DFT results

* Y₂In/Ge(110) metal-semiconductor junction: r²SCAN with HSE06 band edges (remark: this method failed its lab check) φ_Bn 0.56 eV, φ_Bp 0.09 eV